DFT-HSE06 predicts that a C interstitial complexed with an O interstitial defect in 4H-SiC (4H polytype, charge +1, spin 1/2, about Cs symmetry, nucleus: C with 1 C at 1.44 Å and 3 Si at 1.85 to 1.92 Å, 1.44 Å from the atom with the most spin) has a ¹³C hyperfine tensor eigenvalue with the smallest absolute value of 2.42 MHz, a ¹³C hyperfine principal value A2 (intermediate in magnitude) of -17.9 MHz, an A(¹³C) principal value (largest in magnitude) of -20.1 MHz and a core spin-polarisation contribution to the ¹³C Fermi contact term of -5.40 MHz.